formula; system; theory; remark; result
H-Si(110) surface with each top Si atom singly terminated; etch step (*Si)(*SiH)2SiF + HF(g) + HF(g) → (*Si)(*SiH)SiF2 + *SiH2 + HF(g) (HF breaking the Si-Si chain bond, with a second HF as the proton's relay), cell area 1.25 nm²; transition-state theory on rev-vdW-DF2//r2SCAN+rVV10; "r2SCAN+rVV10 missed its lab check on barriers; a lower path may exist"; "log₁₀ of the surface reaction rate constant k (s⁻¹) from the adsorbed state at 25 °C -18.4; log₁₀ of the surface reaction rate constant k (s⁻¹) from the adsorbed state at 250 °C -5.7; log₁₀ of the surface reaction rate constant k (s⁻¹) from the adsorbed state at 600 °C 1.1"
otherwise H-covered Si(001)-2×1 with rebonded SB steps; "reaction GeH4(g) → GeH3* + H* (dissociative adsorption; GeH3 goes to the Ge atom and H to the Si atom) at two neighbouring rebonded atoms at a step's foot (bare Si and bare Ge), 4.73 nm² cell"; transition-state theory on r2SCAN+rVV10; this method missed its lab check on barriers; "log10 k (s⁻¹) for barrier crossing from the adsorbed state, 800 °C 11.7; log10 k (s⁻¹) for barrier crossing from the adsorbed state, 1000 °C 11.7"
low-cristobalite SiO2(101) carrying 4.9 single silanol (≡Si–OH) sites per nm²; etch step (*O)3SiBr + HF(g) + H2O(g) → (*O)2SiBrF + *OH + H2O(g) (HF breaking the Si-O back bond, with H2O as the proton's relay), cell area 1.63 nm²; transition-state theory on HSE06-D3(BJ)//r2SCAN+rVV10; "r2SCAN+rVV10 missed its lab check on barriers; the products lie above the transition state"; "log₁₀ of the surface reaction rate constant k (s⁻¹) from the adsorbed state at 25 °C -13.6; log₁₀ of the surface reaction rate constant k (s⁻¹) from the adsorbed state at 250 °C -2.5; log₁₀ of the surface reaction rate constant k (s⁻¹) from the adsorbed state at 600 °C 3.3"
W(110) bearing 0.9 terrace Cl per nm²; etch step *WO2 + *Cl → WO2Cl(g) (the W is an adatom, and takes Cl from the terrace), 1.13 nm² supercell; transition-state theory on r2SCAN+rVV10; "not checked against measurements; a higher saddle may lie on the way; the products lie above the transition state"; "base-10 logarithm of the rate constant over the barrier, in s⁻¹, at 25 °C -3.3; base-10 logarithm of the rate constant over the barrier, in s⁻¹, at 250 °C 3.7; base-10 logarithm of the rate constant over the barrier, in s⁻¹, at 600 °C 7.4"